Simulation summary

At the rev-vdW-DF2 level, COOH adsorbed on the Mo(321) surface precovered with 3.6 × 10^14 N(CH3)2/cm² (periodic surface cell of 1.11 square nanometres) shows a closest O(ads)–Mo(surf) contact of 2.17 angstrom, a closest C(ads)–Mo(surf) contact of 2.11 angstrom, a maximum O-C bond length within the adsorbate of 1.36 angstrom and a r(O–H) within the adsorbate of 0.98 angstrom.